DFT results

When an additional O atom in a-Al60Ti40 (in one cell, at the highest saddle of the easiest endless path, with nearby atoms Al 1.89, Ti 2.00, Ti 2.00, Al 2.04 Å away) is calculated with DFT-r2SCAN (remark: a learned potential made the glass), the approx. partial volume V_O is 6.8 Å3, the change in the cell's magnetic moment on adding O is -0.25 μB and the largest displacement magnitude among host atoms (on Ti) is 0.42 Å.